First-principles data

r²SCAN predicts that Mg2La2Au2Si3Ge (space group C2) has a ⟨d⟩ from the Au site to its 8 NNs of 2.847 Å.